DFT results

Within two-component LDA, unrelaxed, Co$_{2}$FeGa (Fm$\bar{3}$m, #225) (vacancy: Co) is found to have a positron lifetime τ(V_Co) of 167 ps.